PET-OMAD-S (machine-learned potential) run on Al1 Ge1 W1 (space group I4mm) finished: ΔH_mix relative to WGe2 (I4/mmm) and WAl2 (I4/mmm) = -77.67 meV atom⁻¹